Simulation summary

compound & symmetry & functional & result \\
\hline
Tl2Mg2US6 & C2/m, monoclinic & r2SCAN+rVV10 & shortest U–S distance 2.55 Å; shortest Mg–S distance 2.61 Å; shortest Tl–S distance 3.14 Å \\
Rb2NaCuCl6 & Fm-3m & r2SCAN+rVV10 & shortest Cu–Cl distance 2.34 Å; shortest Na–Cl distance 2.67 Å; shortest Rb–Cl distance 3.55 Å \\
Nb6WRh & I4/mmm & DFT-r2SCAN & shortest Nb–Rh distance 2.80 Å; shortest Nb–W distance 2.80 Å; Nb–Nb nearest-neighbor distance 2.81 Å \\
Ni5CuSi3 & P63/mcm & DFT-r2SCAN & shortest Ni–Si distance 2.23 Å; shortest Ni–Cu distance 2.46 Å; Ni–Ni nearest-neighbor distance 2.46 Å \\
Rb2RhF5 & P4/mmm & DFT-r2SCAN & shortest Rh–F distance 1.97 Å; shortest Rb–F distance 2.97 Å \\
C6H6BBrO2 & P-1, triclinic & r2SCAN+rVV10 & shortest H–O distance 0.98 Å; shortest C–H distance 1.08 Å; shortest B–O distance 1.37 Å; C–C nearest-neighbor distance 1.39 Å; shortest C–Br distance 1.90 Å \\
NH4Zn(HPO4)(H2PO4) & P21/c, monoclinic & r2SCAN+rVV10 & shortest H–O distance 1.01 Å; shortest N–H distance 1.02 Å; shortest P–O distance 1.51 Å; shortest Zn–O distance 1.91 Å \\
Li3PaTi4O12 & Im-3, cubic & DFT-r2SCAN & shortest Ti–O distance 1.94 Å; shortest Li–O distance 2.07 Å; shortest Pa–O distance 2.50 Å \\
InSnSb & P63mc, hexagonal & r2SCAN+rVV10 & shortest Sn–Sb distance 2.99 Å; shortest In–Sb distance 3.09 Å \\
SrCa2InO & P4/mmm, tetragonal & r2SCAN+rVV10 & shortest Ca–O distance 2.42 Å; shortest Sr–O distance 2.61 Å; shortest Sr–In distance 3.42 Å \\
Pa2PuS3 & C2/m, monoclinic & DFT-r2SCAN & shortest Pu–S distance 2.76 Å; shortest Pa–S distance 2.77 Å \\
CaZn6Ga2 & P4/mmm, tetragonal & DFT-r2SCAN & Ga–Ga nearest-neighbor distance 2.49 Å; shortest Zn–Ga distance 2.52 Å; Zn–Zn nearest-neighbor distance 2.69 Å; shortest Ca–Ga distance 3.18 Å \\
Li3YBr4Cl2 & C2, monoclinic & r2SCAN+rVV10 & shortest Li–Cl distance 2.54 Å; shortest Y–Cl distance 2.65 Å; shortest Li–Br distance 2.67 Å \\
KPuTeCl2 & Cmcm, orthorhombic & r2SCAN+rVV10 & shortest Pu–Cl distance 2.68 Å; shortest K–Cl distance 3.13 Å; shortest Pu–Te distance 3.14 Å \\
Ce5PuP6 & C2/m & DFT-r2SCAN & shortest Pu–P distance 2.92 Å; shortest Ce–P distance 2.95 Å \\
Fr3ScS3 & C2/m, monoclinic & r2SCAN+rVV10 & shortest Sc–S distance 2.40 Å; shortest Fr–S distance 3.44 Å \\